We ran r2SCAN on an Au_Si center in beta-Si3N4 (net spin 0 μB at charge -1 and 1 μB at charge -2, in a metastable form at charge -2) (remark: the spin is unsure; such values missed their lab check) and found that its photoluminescence linewidth at 0 K for recombination of a conduction-band electron with the defect in charge state -1 is 0.49 eV and its PL band width W(0 K) for hole capture by the -2 state is 0.47 eV.

When Al in place of Hf at the 180° domain wall on (010) in polar orthorhombic (Pca21) Hf0.5Zr0.5O2 (with the tetragonal pattern reversed and the polar layers in register, which is locally Pbca, cations ordered in planes that alternate along c, charge -1, defect at (0, 0, 0) of the non-polar parent's cell, one defect per 53 Å² of wall, wall moving with oxygen crossing the cation plane) is calculated with HSE06 on r2SCAN+rVV10 geometries (remark: not checked against measurements), the DW migration barrier, defect-free, same wall area is 0.849 eV.

We ran ωB97X-D3(BJ) on gaseous AlMe2I (name: iododimethylaluminium) and found that its Al(center)–C(ligand) distance is 1.943 angstrom, its Al–I interatomic distance is 2.470 angstrom, its carbon–aluminum–carbon angle is 127 ° and its bond angle ∠(C–Al–I) is 117 °.

We ran scalar-relativistic LDA on a pair of neutral F and Ta atoms in vacuum (lowest electronic state found, relative to the separate atoms) (remark: not checked against measurements; lacks spin-orbit coupling, which matters here) and found that its E_int at R = 1.4 Å is -1.933 eV and its E_int at R = 1.5 Å is -5.101 eV.

When the etch step (*O)(*Si)(*SiH)SiH + H2O2(g) → (*O)(*SiH)SiH(OH) + *Si(OH) (H2O2 breaking the Si-Si back bond; O inserted in one of its back bonds) on Si(100) 2×1 with both atoms of every dimer bearing one H (1.18 nm² cell) is calculated with RPBE//r2SCAN+rVV10 (remark: not checked against measurements), the reaction energy from the separated reactants to the product is -4.00 eV.

When a Ga_Si center in 4H-SiC (in its lowest form at each charge) is calculated with DD-r2SCAN (remark: not checked against measurements), the Ω_rel at q = 0 is 4.3 Å3, the rate of change of formation energy with (001) in-plane biaxial tensile strain at charge 0 is -83 meV/%, the minimum ∂E_form/∂ε over orientations, uniaxial tension along [100] with lateral relaxation, charge state 0 is -78 meV/% and the strain derivative of the defect formation energy for uniaxial stress along [100] (tensile strain positive), charge state 0, maximum over defect orientations is -11 meV/%.

We ran CCSD(T)//ωB97X-D3(BJ) on gaseous NbOF (name: fluorooxoniobium) (remark: not checked against measurements) and found that its vertical ionization energy is 8.01 eV, its adiabatic ionisation energy is 7.98 eV and its vertical electron affinity (VEA) is 1.32 eV.

We ran ωB97M-V/C-PCM//B3LYP-D4 on the aqueous-phase reaction between HF and Si(NH2)(NHSiH3)3 forming SiH3(NH2) and SiF(NH2)(NHSiH3)2 (undissociated molecules at 1 mol/L in pure water, no explicit solvent) (remark: checked against only a few measurements) and found that its ΔG of reaction (25 °C) is -83.8 kJ mol⁻¹.

When a Ge_Si-C_O pair in low quartz (SiO2) (charge -2, atom: Si with 3 O at 1.63 to 1.65 Å and 1 C at 1.79 Å, part of the defect) is calculated with r2SCAN ΔSCF (remark: such values missed their lab check; the frozen core may make Si's shifts 10 to 20% too large), the EB(Si 2p) − EB(Si 2p, perfect crystal) is -2.90 eV, the initial-state contribution to the Si 2p core-level shift relative to the perfect crystal is -2.48 eV and the final-state term of the Si 2p CLS (referenced to the defect-free bulk) is -0.42 eV.

When an ordered monolayer of the carboxylic acid C5H10O2 (R-COOH → RCOO* + ½ H2, R = butyl) on pristine Ta(110) (3.72 molecules per nm², 2 per cell) is calculated with rev-vdW-DF2 (remark: this kind of calculation missed its lab check; a carboxylate has bent over, and binds through its carbon too), the monolayer thickness (top atom of the uncoated surface to top atom of the molecules, excluding H) is 5.9 angstrom.

When an O vacancy occupied by a single H atom in amorphous In-Ga-Zn-O (In:Ga:Zn = 2:1:1) (mean over 3 sites with 3 In + 1 Zn around the site) is calculated with HSE06 (remark: a learned potential made the glass; not checked against measurements), the ΔE‡ of the lowest-barrier H hop among metals, defect charge +1 is 1.39 eV.

When interstitial O in wurtzite AlN in P63mc (in the lowest form on its migration path) is calculated with r2SCAN (remark: not checked against measurements), the V_rel (q = -2, EF = VBM) is 11.0 Å3 and the relaxation volume in charge state -2 with the Fermi level at the conduction band minimum is -2.5 Å3.

When a shorted capacitor of polar (Pca21) Hf0.5Zr0.5O2 (001) between Si-ended CoSi2(001) electrodes (6 cation planes thick, ordered alloy, fluorite-type CoSi2 strained to fit the film, abrupt single-domain model, polarization counted from cubic fluorite) is calculated with r2SCAN+rVV10 (remark: not checked against measurements), the mean out-of-plane polar cation–anion off-centring in the bulk material is 0.29 angstrom.

We ran PBE0-D3(BJ)//ωB97X-D3(BJ) on the gas-phase dissociation SeMe(iPr) → SeMe + iPr (remark: not checked against measurements) and found that its 0 K bond dissociation energy is 2.42 eV.

We ran RPBE ΔSCF on r2SCAN+rVV10 geometries on an F atom (bonded to W; F-W 1.83 Å; one of 2 alike) of intact adsorbed WF6 on bare, unpassivated NiSi(010) (space group No. 62, Pnma setting, b shortest) (coverage 0.89 per nm²) (remark: not checked against measurements; the thin slab distorts; the surface is metastable, as it has a lower form; partly dissociated, with a bond stretched by over 18%; at best metastable, as a reacted form is lower) and found that its ΔBE(F 1s) vs. F bonded to W in WF6(g) (adsorbate-free surface work function Φ added) is -3.50 eV.

We ran PBEsol on HSE06 geometries on the mean line of the regular Hf atoms inside the amorphous HfO2 in a stack of (001)Ge/HfO2 structure (remark: one small model of the interface; the frozen core made Hf's shifts 21% too large in test molecules) and found that its 1σ site-to-site variation in initial-state ΔBE(Hf 4f) is 0.28 eV.

When the band of the up-and-down vibration of H bonded to three W (mixed with the in-plane vibration of H bonded to three W; one mode per cell) at the reacting site before the step Cl* + H* → HCl (earlier: HCl dissociates at a bond to H) on bare W(110) (1.1 nm² cell) is calculated with r2SCAN+rVV10 (remark: not checked against measurements), the IR intensity per cell with the field normal to the surface is 0.0 km/mol.

We ran r2SCAN+rVV10 on the reaction Si-N + HBr → Si-Br + H-N of one molecule with one Si-N bond in Si2N2O in non-crystalline form (at one 1.72 Å bond picked for a low transition state, with the attacked Si bonded to 1 O and 3 N, and the leaving N to 3 Si at angles of 87° and 122° to the bond, in the product) (remark: a learned potential made the glass; the attacked bond doesn't fully break) and found that its internuclear distance r between the attacked silicon and the leaving nitrogen is 1.84 angstrom, its separation between the Si under attack and the incoming molecule's Br is 2.49 angstrom, its distance d(Br–H) between the molecule's Br and the H being transferred is 2.31 angstrom and its d(N_leaving–H_transferred) is 1.03 angstrom.

When a Ga atom (bonded to 4 O at 1.82 to 1.89 Å) in amorphous In-Ga-Zn oxide (In:Ga:Zn = 10:1:1) (defect-free, quenched sample 2) is calculated with r2SCAN with semicore states (remark: such values missed their lab check; a learned potential made the glass), the ⁷¹Ga quadrupole coupling C_Q (eQV_zz/h) is 17.7 MHz.

We ran r2SCAN+rVV10 on a short-circuited Mo(110)/wurtzite Al0.67Sc0.33N(0001)/Mo(110) capacitor (8 cation planes thick, ordered alloy with zigzag chains of the rarer cation, bcc Mo strained to fit the film, abrupt single-domain model, with 2/3 N added for each outermost cation at its top interface, polarized toward the top interface) (remark: the same calculation in HSE06 missed its lab check) and found that its electron Schottky barrier height with polarization pointing away from the interface is 1.07 eV, its Φn (P pointing toward the interface) is 1.64 eV, its EF − EV at the interface that the polarisation points away from is 2.29 eV and its hole Schottky barrier height with polarization pointing toward the interface is 1.72 eV.

We ran harmonic transition-state theory on RPBE//rev-vdW-DF2 on the reaction CH3C(C)OH* → CH2C(C)OH* + H* on Cu(111) and found that its log10 of the rate constant of the forward reaction in s⁻¹ at 200 °C is -6.6, its log10 of the rate constant of the forward reaction in s⁻¹ at 300 °C is -3.3, its log10 of the rate constant of the forward reaction in s⁻¹ at 400 °C is -0.9 and its log10 kb (s⁻¹ per site, unit coverages) at 300 °C is 5.3.

We ran harmonic transition-state theory on rev-vdW-DF2 on the reaction CHNCH* → HCN* + CH* on Si-terminated CoSi2(111) (remark: this method missed its lab check on barriers) and found that its log10 of the rate constant of the forward reaction in s⁻¹ at 200 °C is 2.2, its log10 of the rate constant of the forward reaction in s⁻¹ at 300 °C is 4.1, its log10 of the rate constant of the forward reaction in s⁻¹ at 400 °C is 5.4 and its log10 kb (s⁻¹ per site, unit coverages) at 300 °C is 7.1.

We ran r2SCAN + spin-orbit coupling on CaPdIn in Pnma, no. 62 (r2SCAN structure, axes b < a < c) and found that its vF (Fermi-surface average) is 6.37 ×10⁵ m/s.

We ran RPBE//rev-vdW-DF2 on adsorbed cyclo-CCCHCHCHCH on the (110) surface of molybdenum (remark: the same calculation in rev-vdW-DF2 missed its lab check) and found that its E_f (vs. CH4(g), H2(g)) is 6.68 eV.

We ran ωB97X-D3(BJ) on gaseous RhI2 (name: rhodium diiodide) (remark: a ground state's spin is unsure) and found that its Rh(center)–I(ligand) distance is 2.509 angstrom and its iodine–rhodium–iodine angle is 180 °.

We ran rev-vdW-DF2//r2SCAN+rVV10 on the vacancy left by removing a top Ga atom (originally bonded to 3 F and 2 O) and 3 F on fluorinated β-Ga2O3 (010) surface with an F coverage of 11.6 nm⁻² (1.37 nm² cell) (remark: not checked against measurements; the surface is metastable, as it has a lower form) and found that its change in energy once the other metal atoms can change sites is -0.94 eV.

We ran DD-r2SCAN on interstitial H in zinc-blende ZnS in F-43m (in its lowest form at each charge) (remark: not checked against measurements) and found that its V_rel (q = -1, EF = VBM) is 3.6 Å3, its relaxation volume in charge state -1 with the Fermi level at the conduction band minimum is -6.3 Å3, its lower bound over defect orientations of the formation energy change per unit tensile biaxial strain in the (001) plane, charge -1, Fermi level at VBM is -16 meV/%, its upper bound over defect orientations of the formation energy change per unit tensile biaxial strain in the (001) plane, charge -1, Fermi level at VBM is -11 meV/%, its lowest slope of formation energy vs. tensile strain among defect orientations, uniaxial stress along [110], charge -1, Fermi level at the valence band maximum is -18 meV/% and its maximum strain derivative of the defect formation energy over orientations, uniaxial tension along [110], charge state -1, Fermi level at the VBM is 7 meV/%.

We ran PBEsol on rescaled r2SCAN geometries on a freestanding 2.38-nm-thick (0001)-oriented thin film of Os in P63/mmc, no. 194 (11 atomic layers) (remark: this method missed its lab check on elements' work functions) and found that its workfunction ϕ is 5.42 eV.

When a surface Ti atom (bonded to 5 N, and to O of the adsorbate; 0.1 Å above the adsorbate-free surface's top heavy atom) beside intact adsorbed NO on bare TiN(100) surface (coverage 0.86 per nm²) is calculated with RPBE ΔSCF on r2SCAN+rVV10 geometries (remark: its lab check passed, but had no case like this), the Ti 2p3/2 CLS relative to the substrate component is 0.45 eV.

When bis(ethylcyclopentadienyl)ruthenium adsorbed on a full inhibitor layer of bis(dimethylamino)dimethylsilane (bound by SiMe2(NMe2)2 → SiC6H17N2* + ½ H2; 0.7 per nm²) on bare Co(0001) surface (1.47 nm² cell) is calculated with r2SCAN+rVV10 (remark: not checked against measurements; the inhibitors move aside, over an unknown barrier), the adsorption energy for molecular (undissociated) adsorption, negative if favourable is -0.55 eV.

When bond cleavage in TaF5* yielding TaF4* + F* on ε-TaN(10-11) terminated by N atoms is calculated with optB88-vdW//rev-vdW-DF2 (remark: the same calculation in rev-vdW-DF2 missed its lab check; no saddle was found on the path), the maximum energy along the proposed reaction path, relative to the adsorbed reactant is 0.11 eV and the apparent barrier along the proposed path, referenced to the gas-phase reactant is -3.38 eV.

When the reaction of adsorbed cyclo[CCCH2CH2CCHCH2CH] with adsorbed O to adsorbed cyclo[CCCH2CH2CCCH2CH] and OH on Ru(0001) is calculated with r2SCAN+rVV10//rev-vdW-DF2 (remark: the same calculation in rev-vdW-DF2 missed its lab check), the reaction barrier referenced to the separately adsorbed reactants is 1.41 eV.